VYSe4 (space group #156) was studied in DFT (LDA) (remark: doubtful: it includes the strain energy of another functional's geometry), where its E_f equals -0.88 eV per atom.
Within rev-vdW-DF2, MoReTe4 (space group Cm) (remark: doubtful) is found to have an E_f of -0.04 eV per atom.
MgGe2HfO5 (space group #156) was studied in rev-vdW-DF2, where its E_f equals -2.14 eV per atom.
Within DFT-PBE, NiFeAs8 (space group #15) is found to have an E_f of -0.10 eV per atom.
Within SevenNet-0 (machine-learned potential), PtPdGeSi (space group #6) is found to have an E_f of -0.56 eV per atom.
ZrTa6C7 (space group #71) was studied in DFT-PBEsol, where its E_f equals -0.73 eV per atom.
Within SevenNet-l3i5 (machine-learned potential), NbTaP2 (space group #44) is found to have an E_f of -0.97 eV per atom.
Cu2BaPAs (space group #107) was studied in SevenNet-0 (machine-learned potential) (remark: doubtful: it relaxed to a cell whose proportions differ from the given one's by over 8%), where its E_f equals -0.56 eV per atom.